Simulation summary

| Formula | Space group | Case | Method | Remark | Result |
|---|---|---|---|---|---|
| CH3C(CH)NH(a) → CH3C(CH)N(a) + H(a) on the Si-terminated (111) face of CoSi2 | - | - | r2SCAN+rVV10//rev-vdW-DF2 | not checked against measurements | reaction energy (each species adsorbed separately) 0.25 eV |
| Ru monomer on a monolayer of Nb strained pseudomorphically to Mo(110) | - | - | DFT (PBEsol) | not checked against measurements; the added element's arrangement is assumed | hopping diffusion barrier in the easiest direction 0.603 eV |
| amorphous Si40O40N18C10H14 cell representing SiOCN with 11 at.% H | - | one NO molecule, at the bottleneck of one cell, ring of 7 Si, 2 N and 5 O atoms, centered 1.8 Å from the nearest atom of the unperturbed glass, shortest contact N–O 2.40 Å | transition-state theory on r2SCAN+rVV10 | not checked against measurements; the glass is a bond-switching model; the search can miss sites where the gas takes an electron or reacts; uncertain by an order of magnitude or more; a real film may be far more permeable | log10 of the permeability in mol/(m s Pa) (that cell's, dilute gas, 200 °C) -33.2; log10 of the permeability in mol/(m s Pa) (that cell's, dilute gas, 400 °C) -27.9 |
| hydroxyl-covered monoclinic HfO2(-111) with OH densities of 2.3 nm⁻² (terminal) and 2.3 nm⁻² (bridging) | - | F atom (bonded to B) of intact adsorbed BF3, adsorbed at a surface density of 0.76 × 10¹⁴ per cm² | r2SCAN ΔSCF on r2SCAN+rVV10 geometries | its lab check passed, but had no case like this | core-level F 1s binding energy (from the vacuum level of the adsorbate-free surface, calibrated to one measured line) 691.45 eV |
| amorphous TiO2 surface with an OH density of 4.1 nm⁻² | - | reaction OH* + aniline → NHPh* + H2O, 1.46 nm² periodic slab model | r2SCAN+rVV10 | one patch of a glass that a learned potential made | Bader charge of the reacting Ti atom at the transition state 2.35 e; Bader charge of the reacting O atom at the transition state -1.20 e; Bader charge of the reacting N atom at the transition state -1.28 e; Bader charge of the reacting H atom at the transition state 0.57 e |
| O vacancy near an interface of the HfO2/SiO2/Si(001) stack | - | 2.6 Å into the amorphous SiO2 from interface 3, the second interface of SiO2 with HfO2, at a site bonded to 1 Hf + 1 Si | DFT (r2SCAN) | one site in one model; one charge is only metastable; the same calculation in HSE06 missed its lab check | transition level above valence band of Si (+2/+1) -0.03 eV |
| low-density amorphous structure of InGaZnO4 at 5.53 grams per cubic centimetre | - | In atom (neighbours O at 2.03, 2.10, 2.13 and 2.18 Å; H at 1.94 Å; nearest metal In at 3.21 Å; 1.94 Å from the defect) at an O vacancy holding one H (charge -1; as H on metal; the missing O was bonded to 3 In and 1 Zn; nearest metals In at 1.7 Å, Zn at 2.0 Å, In at 2.5 Å, In at 2.7 Å and In at 2.8 Å) | DFT (r2SCAN) | not checked against measurements; a learned potential made the glass; it may ionize in a larger cell; metals trap two of the electrons, and in HSE06 such forms are almost never as stable as charge +1; without the cell's charged background, about 0.2 eV higher per unit of positive charge; with the core hole its sign may differ | initial-state In 1s binding-energy shift (relative to its element's mean in the defect-free film) -0.09 eV; initial-state In 1s binding-energy shift (relative to the same atom without the defect) -0.07 eV |
| SiO2 (amorphous, low density) | - | one Kr atom, at the bottleneck of one simulation cell, within a ring of 9 Si and 9 O, centered 2.76 Å from the nearest atom of the unperturbed glass, shortest contact Kr···O 2.98 Å | r2SCAN on r2SCAN+rVV10 geometries | not checked against measurements; the glass is a bond-switching model | barrier to permeation (highest point of the easiest path through the glass, relative to the free gas) 0.29 eV; barrier to diffusion (highest point of the easiest path through the glass, relative to the lowest site) 0.37 eV |
| N2O adsorbed on Si(100)-(2×1), with one NH2 and one H on each dimer, and every NH2 on the same side of the row | - | coverage 0.85 per nm², intact | HSE06-D3//r2SCAN+rVV10 | not checked against measurements; at best metastable, as a reacted form is lower in r2SCAN+rVV10 | adsorption energy (negative if bound) -0.22 eV |
| Ga2O3 in the amorphous state | - | Ga atom (neighbours O at 1.84, 1.85, 1.87 and 1.91 Å; nearest metal Ga at 3.20 Å; 4.09 Å from the defect) at an O vacancy (charge +1; the missing O was bonded to 4 Ga; nearest metals Ga at 1.7 Å, Ga at 2.1 Å, Ga at 2.2 Å, Ga at 2.3 Å and Ga at 3.3 Å) | HSE06 on r2SCAN geometries | not checked against measurements; a learned potential made the glass; this method's Ga and In couplings were 30 to 70% too small in two measured radicals; the isotropic part lacks core polarization; this form is never the stable one in HSE06 | isotropic ⁶⁹Ga hyperfine coupling 123 MHz; principal ⁶⁹Ga hyperfine value (smallest in size) 119 MHz; principal ⁶⁹Ga hyperfine value (middle in size) 119 MHz; principal ⁶⁹Ga hyperfine value (largest in size) 130 MHz |
| ZrO2 (polar orthorhombic Pca2₁) doped with Sr on 3.12% of the cation sublattice and charge-balanced by vacancies on 1.56% of O sites | - | (111) film, -2% epitaxial strain, one Zr31SrO63 SQS supercell | r2SCAN+rVV10 | - | volume per cation site 33.37 Å³; mean polar displacement of the anions from their fluorite sites 0.297 Å; mean in-plane stress (positive if tensile) -7.8 GPa |
| Ir(111)-(2×2) with 0.25 ML of O in fcc sites | - | surface Ir atom (bonded to 9 Ir, and to Ga of the adsorbate; 1.2 Å below the adsorbate-free surface's top heavy atom; one of 2 alike) beside reacted GaEt3 (split into C2H5Ga (on Ir and O), C2H5 (on O) and C2H5 (on Ir)), adsorbed at a surface density of 0.98 × 10¹⁴ per cm² | PBEsol ΔSCF on r2SCAN+rVV10 geometries | its lab check passed, but had no case like this; other products may be lower | core-level Ir 4f7/2 binding energy (from the Fermi level, calibrated to one measured line) 60.44 eV; core-level Ir 4f7/2 binding-energy shift (relative to the substrate's own line) -0.37 eV |
| gaseous P(OH)3⁺ | - | doublet, cation of: trihydroxyphosphine | ωB97X-D3(BJ) | - | zero-point energy 1.183 eV; lowest harmonic wavenumber 240 cm-1; highest harmonic wavenumber 3780 cm-1 |
| KHgAs | P63/mmc | r2SCAN structure | PBEsol + Boltzmann transport with a constant mean free path | the same calculation in r2SCAN missed its lab check; without dispersion, so weakly bound layers or chains may lie too far apart; its Fermi surface is small, so slight doping could change this greatly; it has a gap, or nearly one, in some functional, so may be no metal; the mean Hall coefficient's sign depends on the scattering that is assumed; may not be converged; so anisotropic that a polycrystal's value can lie far from the mean | ordinary weak-field Hall coefficient at 295 K (negative if electron-like) (field along a) 318 ×10⁻¹⁰ m³/C; ordinary weak-field Hall coefficient at 295 K (negative if electron-like) (field along c) -333 ×10⁻¹⁰ m³/C; ordinary weak-field Hall coefficient at 295 K (negative if electron-like) (averaged over directions) 101 ×10⁻¹⁰ m³/C |
| amorphous Si3N4 with 4.3 NH2 and 4.3 NH per nm² | - | reaction Ru(tmm)(CO)3 → Ru(tmm)(CO)2* + CO (Ru(tmm)(CO)3 = tricarbonyl(trimethylenemethane)ruthenium) at a full inhibitor layer of benzenethiol (bound by PhSH + NH2* → C6H5S* + NH3; 3.4 per nm²), less one molecule per cell,, 1.16 nm² cell | optB88-vdW//r2SCAN+rVV10 | not checked against measurements; an unconfirmed saddle; its edge-sharing tetrahedra may be unusually reactive; one patch of a glass that a learned potential made; the slab has a lower form | transition-state energy (relative to the separated reactants) 1.36 eV; activation barrier (from the adsorbed state) 2.06 eV; shift of the transition-state energy by the inhibitor (inhibited less uninhibited surface, each at its best site) 0.66 eV |
| aqueous conversion of [YF3(H2O)4] (capped octahedral, singlet) to [YF3(H2O)5] (dodecahedral, singlet) | - | water gained or lost referenced to the liquid | PBE0-D3(BJ)/SMD//B3LYP-D4 with no outer waters | not checked against measurements | standard Gibbs energy change at 25 °C 14.6 kJ/mol |
| non-crystalline In–Ga–Zn oxide with [In]:[Ga]:[Zn] = 4:2:3 | - | O atom (bonded to 4 In; 3.83 Å from the defect) at an O vacancy holding two H (charge 0; as two H on metals; the missing O was bonded to 3 In and 1 Zn; nearest metals Zn at 2.1 Å, In at 2.2 Å, In at 2.3 Å, In at 2.5 Å and Zn at 3.1 Å) | HSE06 on r2SCAN geometries | such values missed their lab check; a learned potential made the glass | quadrupole coupling C_Q of ¹⁷O -3.43 MHz |
| initially bare Ni(100), after adsorbing 12.5 H per nm² | - | removal of one surface atom as Ni(g), 0.96 nm² cell | r2SCAN+rVV10 | not checked against measurements; an upper bound | removal energy (at the easiest site found, with any ligands taken from the surface) 5.51 eV |
| hexagonal zirconium | P63/mmc, no. 194 | substitutional Ta impurity | PBEsol on r2SCAN geometries | not checked against measurements | solution energy (against bulk Ta) 0.66 eV |
| inverse perovskite Ti3InC | - | relaxed using the r2SCAN functional | LAK | - | product ρλ of resistivity and mean free path (constant mean free path) 16.7 ×10⁻¹⁶ Ω m² |
| 4H-silicon carbide | - | Mg dopant on a Si site paired with a C-site vacancy, on the hexagonal site of C and the quasi-cubic site of Si, magnetic moment 1 μB at charge -1 and 0 μB at charge -2, metastable configuration at charge -1 | DFT (r2SCAN) | this method missed its lab check | transition level above valence band (-1/-2) 2.49 eV; transition level below conduction band (-1/-2) 0.12 eV |
| hexagonal gallium nitride | - | P dopant on a N site paired with an interstitial H atom, most stable geometry for each charge state | DD-r2SCAN | not checked against measurements | lowest principal value of the elastic dipole (positive if it expands the crystal) (charge +1, Fermi level at the valence band top) 21.2 eV; middle principal value of the elastic dipole (positive if it expands the crystal) (charge +1, Fermi level at the valence band top) 26.2 eV; highest principal value of the elastic dipole (positive if it expands the crystal) (charge +1, Fermi level at the valence band top) 31.5 eV |
| SiCl2I_ad → SiClI_ad + Cl_ad on PtSi (011) (Si-terminated, axes b < a < c) | - | - | r2SCAN+rVV10//rev-vdW-DF2 | not checked against measurements | reaction energy (each species adsorbed separately) -0.38 eV |
| polar orthorhombic (Pca21) ZrO2 with Ca on 3.12% of the cation sites, compensating vacancies on 1.56% of the O sites and uncompensated vacancies on 1.56% of the O sites | - | stress-free, one quasi-random Zr31CaO62 cell, uniform polarization reversal with oxygen crossing the cation planes, through Pbcm | DFT (PBEsol) | not checked against measurements | switching barrier 130.4 meV per formula unit; energy of the reversed state relative to the start, with the dopants left in place 7.3 meV per formula unit; spontaneous polarization (half the charge switched along c) 65.2 μC/cm² |
| neutral Cr atom interacting with a neutral Se atom in vacuum | - | unrestricted formalism, lowest electronic state obtained | scalar-relativistic ωB97M-V | unlike r2SCAN's | net number of unpaired spins (0.7 Å apart) 0.00; net number of unpaired spins (1 Å apart) 2; net number of unpaired spins (1.5 Å apart) 2; net number of unpaired spins (1.6 Å apart) 2 |
| cubic tungsten | Im-3m, no. 229 | B interstitial at a ⟨100⟩ edge dislocation, dislocation with b = ⟨100⟩ lying along ⟨011⟩ in the (011) slip plane, defect–image distance 8.9 Å along the line | r2SCAN on PBEsol geometries | this method missed its lab check | binding energy to the dislocation (positive if they attract) 4.00 eV |
| the reaction CH2OH* → CHOH* + H* on Al-terminated Al3Ti(110) | - | - | RPBE//rev-vdW-DF2 | - | activation barrier from the adsorbed reactant 1.29 eV |
| the reaction SiI2N(C(CH3)(NCH3))(CH3)* → Me-amd* + SiI2* on Ni/Si-terminated NiSi(111) | - | Me-amd: N,N'-dimethylacetamidinate | RPBE//rev-vdW-DF2 | not checked against measurements; the surface itself rearranges; a bond is so stretched that an adsorbate may be little more than its pieces | reaction energy (each species adsorbed separately) -0.79 eV |
| Al3Sc | Pm-3m | antisite disorder, long-range order parameter 0.90, where 1 is ordered and 0 random, atoms at rest, averaged over directions | LDA + Kubo-Greenwood on PBEsol geometries | not checked against measurements | residual resistivity 48.0 μΩ cm |
| the gas-phase reaction MoOI3 → MoI3 + O | - | - | RPBE//PBE0-D3(BJ) | not checked against measurements | reaction enthalpy at 298 K 625.3 kJ/mol |
| bulk SiGe (F-43m) in which P substitutes for 6.25% of the Ge (N_P = 1.5×10²¹ cm⁻³) | - | chemically ordered alloy, periodic neutral impurities, r2SCAN lattice of the undoped host, spin-orbit coupling neglected | DFT (r2SCAN) | the same calculation in HSE06 missed its lab check; the sampled k-points may miss some valleys | optical effective mass (undoped host with as many electrons in jellium) 0.392 m_e; unscreened plasma energy (undoped host with as many electrons in jellium) 2.27 eV |
| amorphous GeS2 | - | reaction Ge-S + H2O → Ge-OH + H-S of one molecule with one Ge-S bond, at one 2.22 Å bond picked as typical, with the attacked Ge bonded to 4 S, and the leaving S to 2 Ge at an angle of 100° to the bond | rev-vdW-DF2 on r2SCAN+rVV10 geometries | barely checked against measurements; a learned potential made the glass; probably about 0.2 eV too low, to judge by coupled cluster on molecules; a higher saddle may lie on the way | transition-state energy (relative to the free gas and the empty glass) 0.72 eV; activation barrier (from the molecule's lowest state beside the bond) 0.92 eV |